Computed values

With r2SCAN ΔSCF on r2SCAN+rVV10 geometries, we obtain for an N atom (in H6NSi2; bonded to 2 Si, and to Si of the surface) of reacted trisilylamine (split into H6NSi2 (on Si) and SiH3 (on O)) on dehydrated amorphous SiO2 with strained, exposed Si sites and 1.4 free OH/nm² (coverage 0.69 per nm²) (remark: its lab check passed, but had no case like this; one small patch, and a learned potential made the glass; the surface is metastable, as it has a lower form; other products may be lower) a N 1s core-level binding energy (CLBE, from the surface's pre-adsorption vacuum level, aligned to one measured peak) of 403.58 eV.

Calculations on an N atom (bonded to 2 C and Si, and to Ru of the surface) of intact adsorbed SiMe3(NMe2) on bare Ru(0001) (coverage 0.99 per nm²) with RPBE ΔSCF on r2SCAN+rVV10 geometries (remark: its lab check passed, but had no case like this) yield a N 1s core-level binding energy (CLBE, Fermi-level reference, aligned to one measured peak) of 399.36 eV.

Calculations on a surface N atom (bonded to 2 H and Si, and to Hf of the adsorbate; donating an H bond to N; 0.1 Å above the adsorbate-free surface's top heavy atom; one of 3 alike) beside the adsorbed product of the step N-HfCl3* + N2H4 → N-HfCl2(NHNH2)* + HCl (earlier: HfCl4 binds at N-H and loses Cl as HCl) on β-Si3N4(0001) slab terminated by 6.0 NH2 and 6.0 NH per square nanometer of surface (coverage 0.67 per nm²) with HSE06 ΔSCF on r2SCAN+rVV10 geometries (remark: its lab check passed, but had no case like this; the product may have lower forms) yield a N 1s core-level binding energy (CLBE, from the surface's pre-adsorption vacuum level, aligned to one measured peak) of 402.44 eV and an E_B(N 1s) − E_B(substrate N 1s) of 2.01 eV.

Calculations on a surface N atom (bonded to 3 Al, and to C of the adsorbate; level with the adsorbate-free surface's top heavy atom) beside intact adsorbed acetic acid on pristine AlN(10-10) (coverage 1.08 per nm²) with HSE06 ΔSCF on r2SCAN+rVV10 geometries (remark: its lab check passed, but had no case like this; at best metastable, as a reacted form is lower) yield a N 1s core-level binding energy (CLBE, from the surface's pre-adsorption vacuum level, aligned to one measured peak) of 401.59 eV and an E_B(N 1s) − E_B(substrate N 1s) of 0.47 eV.

With PBEsol ΔSCF on r2SCAN+rVV10 geometries, we obtain for an N atom (in C2H8N, which has no bond to the surface; bonded to 2 H and 2 C; donating 2 H bonds to O) of reacted HNMe2 (turned into C2H8N (with H from the slab, with no bond to the surface)) on O-terminated TiN(111) (1 ML of O on the sites of the next N layer, with H on one third of the O atoms) (coverage 1.08 per nm²) (remark: its lab check passed, but had no case like this; an idealized termination; other products may be lower; the hole is probably overscreened in this small cell; a charge-transfer final state, so the main line may lie higher) a N 1s core-level binding energy (CLBE, Fermi-level reference, aligned to one measured peak) of 402.53 eV and an E_B(N 1s) − E_B(substrate N 1s) of 5.09 eV.

With RPBE ΔSCF on r2SCAN+rVV10 geometries, we obtain for an N atom (bonded to 2 C and Hf, and to W of the surface; one of 3 alike) of intact adsorbed HfCp(NMe2)3 on pristine W(110) (coverage 0.88 per nm²) (remark: its lab check passed, but had no case like this) a N 1s core-level binding energy (CLBE, Fermi-level reference, aligned to one measured peak) of 398.91 eV.

With r2SCAN ΔSCF on r2SCAN+rVV10 geometries, we obtain for an N atom (in C4H12N2Sn; bonded to 2 C and Sn; N-C 1.44 to 1.45 Å, N-Sn 2.02 Å) of reacted Sn(NMe2)4 (split into C4H12Cl2N2Sn (with Cl2 from the slab, with no bond to the surface) and 2 × C2H6N (on Si)) on (2×1)-reconstructed Si(100) surface with each dimer atom capped by one Cl (coverage 0.85 per nm²) (remark: its lab check passed, but had no case like this; other products may be lower) a N 1s core-level binding energy (CLBE, from the surface's pre-adsorption vacuum level, aligned to one measured peak) of 403.51 eV.

Calculations on an N atom (bonded to 2 C and Si, and to Hf of the surface; one of 2 alike) of intact adsorbed SiMe2(NMe2)2 on fluorinated m-HfO2(-111) at a coverage of 18.3 F atoms nm⁻² (coverage 0.76 per nm²) with r2SCAN ΔSCF on r2SCAN+rVV10 geometries (remark: its lab check passed, but had no case like this; the surface is metastable, as it has a lower form; a bond of the surface opens) yield a N 1s core-level binding energy (CLBE, from the surface's pre-adsorption vacuum level, aligned to one measured peak) of 406.58 eV.